At the r2SCAN level, SrBeAsF (P4/nmm) shows an atomic volume of 17.3 Å³ per atom. According to r2SCAN+rVV10, the gold selenide Au$_{3}$Se$_{5}$ (#1) has a distance between nearest selenium atoms of 2.36 Å and a minimum Au–Se interatomic distance of 2.42 Å.